Simulation summary

Crystal	Case	Method	Remark	F 1s XPS peak shift on the binding-energy scale (zero at F bonded to C in gas-phase C4F6, with its heavy neighbor 1.35 Å away) [eV]
HfO2(001) (monoclinic, clean surface)	F atom (bonded to C, and to Hf of the surface; F-C 1.43 Å, F-surface Hf 2.43 Å) of intact adsorbed hexafluorobutadiene, coverage = 0.95/nm2	PBEsol ΔSCF on r2SCAN+rVV10 geometries	not checked against measurements; the surface is metastable, as it has a lower form; at best metastable, as a reacted form is lower; a bond of the surface opens	-0.88